Simulation summary

- Ta4CP (C2/m): r²SCAN mean distance from the P site to its 6 nearest neighbours 2.381 Å